Crystal & Space group & Method & Energy of mixing from HfTiO4 and HfZrO4 in the I-4m2 structure [meV/atom] \\
\hline
Hf2ZrTiO8 & C222 & PET-OMat-S (machine-learned potential) & 4.990 \\